{"compound": "bare W(110) versus amorphous SiO2 with 4.1 OH per nm²", "system": "initial uptake of bis(acetylacetonato)dicarbonylruthenium with no inhibitor, precursor at 10 Pa", "method": "transition-state theory on rev-vdW-DF2//r²SCAN+rVV10 (no better than guessing on published processes)", "remark": "this method missed its lab check on sticking probabilities; first steps on ideal surfaces, not a film's selectivity; one patch of a glass that a learned potential made; the limits are for a further step that takes 1 s or no time; the slab has a lower form; this approach missed its lab check on selectivity; uptake on SiO2 is rough; uptake on W(110) may be too high", "minimum log10 ratio of the uptake rate on W(110) to that on SiO2 at 150 °C": 6.8, "upper limit of the log10 uptake-rate ratio W(110)/SiO2 at 150 °C": 12.8}